In3Ga3NAs5 (Pmm2) / PET-OMAD-S (machine-learned potential) (remark: without LO-TO splitting) / ω_max(Γ): 490 cm⁻¹